Calculations on AuIr$_5$Sc$_6$ (space group Cmmm, no. 65) with r2SCAN yield a J$_s$ of 0.023 T and a spin polarization ratio at the Fermi level of 10 %. With r2SCAN, we obtain for GaNi$_8$Sb$_2$ (space group C2/m, no. 12) a Sb 5s PDOS per atom integrated over occupied states of 1.6, an occupied Sb 5s band center relative to the Fermi level of -10.64 eV, a Sb 5p PDOS per atom integrated over occupied states of 3.6 and an occupied Sb 5p band center relative to the Fermi level of -4.86 eV. Calculations on Cu$_3$YTe$_3$ (space group Pnnm, no. 58) with r2SCAN yield an energy above the convex hull of 15 meV per atom, a cohesive energy (E$_{coh}$) of 3.87 eV atom⁻¹, a theoretical density of 6.52 g cm⁻³ and an E$_{form}$ (SOC) of -0.630 eV atom⁻¹. Experimentally, Cu3YTe3 (trigonal, P-3) has a density of 6.4 g/cm³ (directly measured, not X-ray). Calculations on InTl$_4$K$_3$Br$_8$ (space group R$\bar{3}$m, no. 166) with r²SCAN+rVV10 yield an energy separation between the two highest valence bands of 1.69 eV. With r2SCAN, we obtain for Ti3S4 (space group P63/m) a shear modulus μ of 55.1 GPa, an elastic modulus of 134 GPa, a Poisson's ratio of 0.22, a theoretical density of 3.40 g cm⁻³, a bulk modulus (K) of 78.9 GPa and an A$_U$ of 0.18. Measurements on Ti3S4 (R-3m) find a density of 3.82 g/cm³ (X-ray density, X-ray powder diffraction). Calculations on KMnCmWO$_6$ (space group P2$_1$, no. 4) with r²SCAN+U yield a VB1–VB2 splitting in the spin channel of the VBM of 0.00 eV. Calculations on HfV6Ga6 (space group Immm) with r2SCAN yield a formation energy of -0.3 eV atom⁻¹. With r2SCAN, we obtain for Cu$_4$ZrMg$_3$ (space group R$\bar{3}$m, no. 166) a Zr 4d PDOS per atom integrated over occupied states of 3.6, an occupied Zr 4d band center relative to the Fermi level of -2.16 eV, a Cu 3d PDOS per atom integrated over occupied states of 9.8 and an occupied Cu 3d band center relative to the Fermi level of -3.30 eV.